compound	space group	method	remark	hole mass (harmonic mean over directions) [m_e]
SiGeC4N8	P-43m	DFT (r2SCAN)	doubtful	1.051